Simulation summary

1. Nb on W's site in free-standing monolayer WSSe (Janus 2H): rev-vdW-DF2 equilibrium charge state at midgap -1 e